DFT results

A two-dimensional structure of rhombohedral BiSbSeTe2 (space group R3m, #160) (1-layer-thick film) was studied in PBE+D3(BJ) (remark: doubtful), where its electron affinity equals 4.32 eV.
Within PET-OMat-S (machine-learned potential), the neutral nitrogen interstitial in monoclinic ordered Ta1.5Nb0.5TiC3 (space group Pm, #6) (pure-element reservoirs, 24-atom supercell) is found to have a defect formation energy of 3.94 eV.